First-principles data

We ran r2SCAN on orthorhombic Na3US4 in Cmmm, orthorhombic and found that its E_hull is 27 meV per atom, its atomisation energy per atom is 4.13 eV per atom, its density is 3.99 g cm⁻³ and its formation energy with SOC is -1.581 eV per atom.